DFT results

crystal	case	theory	remark	result
F-terminated amorphous HfO₂ (6.7 F nm⁻²)	reaction F* + Hf(NMe2)4 → NMe2* + HfF(NMe2)3 (Hf(NMe2)4 = tetrakis(dimethylamido)hafnium), 1.19 nm² cell, gas at 10 Pa	transition-state theory on optB88-vdW//r2SCAN+rVV10	r2SCAN+rVV10 missed its lab check on sticking probabilities; crowded by its periodic images; one patch of a glass that a learned potential made; the slab has a lower form	Arrhenius activation energy of the reaction from the adsorbed state (250 °C) 0.58 eV; log10 of the rate constant of the reaction from the adsorbed state in s⁻¹ (250 °C) 6.9; log10 of the reverse rate constant in s⁻¹ (250 °C) 9.5; log10 of the forward rate per site in s⁻¹, ignoring the reverse reaction (250 °C) 4.1
Cu(111) (clean surface)	reaction RuO4 → RuO4* (between the inhibitors) at a full inhibitor layer of thiophene (bound by thiophene → C4H3S* + ½ H2; 4.7 per nm²), 1.48 nm² cell, gas at 10 Pa	transition-state theory on rev-vdW-DF2//r2SCAN+rVV10	not checked against measurements; from a constrained structure, not a true saddle; the adsorbed precursor is ionized, so this holds only at about one per cell; the inhibitors move aside, over an unknown barrier; the top may be a constrained point on the way into the layer; with estimated vibrations	Arrhenius activation energy of the reaction from the adsorbed state (250 °C) 0.55 eV; log10 of the rate constant of the reaction from the adsorbed state in s⁻¹ (250 °C) 6.5
amorphous SiO₂ surface bearing 4.1 OH groups per nm²	reaction O-H* + LaCp3 → O-La(C5H5)2* + CpH (LaCp3 = tris(cyclopentadienyl)lanthanum) at a full inhibitor layer of (dimethylamino)trimethylsilane (bound by SiMe3(NMe2) + H* → SiC3H9* + C2H7N; 2.8 per nm²), less one molecule per cell,, 1.45 nm² cell, gas at 10 Pa	transition-state theory on rev-vdW-DF2//r2SCAN+rVV10	not checked against measurements; one patch of a glass that a learned potential made; the slab has a lower form; with estimated vibrations	Arrhenius activation energy of the reaction from the adsorbed state (250 °C) 0.59 eV; log10 of the rate constant of the reaction from the adsorbed state in s⁻¹ (250 °C) 5.8; log10 of the reverse rate constant in s⁻¹ (250 °C) 8.5; log10 of the reaction probability per collision (250 °C) -4.8
bare TiN(100)	reaction WCl5 → WCl4* + Cl* at a full inhibitor layer of aniline (bound by aniline → C6H6N* + ½ H2; 4.5 per nm²), 1.78 nm² cell, gas at 10 Pa	transition-state theory on rev-vdW-DF2//r2SCAN+rVV10	not checked against measurements; from a constrained structure, not a true saddle; its electronic state is in doubt; the adsorbed precursor is ionized, so this holds only at about one per cell; the top may be a constrained point on the way into the layer; with estimated vibrations	Arrhenius activation energy of the reaction from the adsorbed state (400 °C) 1.64 eV; log10 of the forward rate per site in s⁻¹, ignoring the reverse reaction (400 °C) -9.0